| Crystal | System | Theory | Remark | Result |
|---|---|---|---|---|
| an O vacancy near the interface of amorphous Al2O3 on amorphous InGaZnO4 | 5.1 Å into the amorphous InGaZnO4 from interface 2, at a site bonded to 2 In + 2 Zn | TASK | one site in one model; the glass itself may hold the carrier; includes a wider rearrangement of the stack; not converged with the cell's size; a lower structure may be missing; the same calculation in HSE06 missed its lab check | (+2/0) charge transition level above the VBM of amorphous InGaZnO4 1.89 eV |
| C on O's site near the interface of amorphous SiO2 on amorphous InGaZnO4 (model 2) | 4.0 Å into the amorphous InGaZnO4 from interface 1 | r²SCAN | one site in one model; a metastable level in HSE06; the glass itself may hold the carrier; includes a wider rearrangement of the stack; an unsure charge correction; the same calculation in HSE06 missed its lab check | (+3/+2) charge transition level above the VBM of amorphous InGaZnO4 0.93 eV |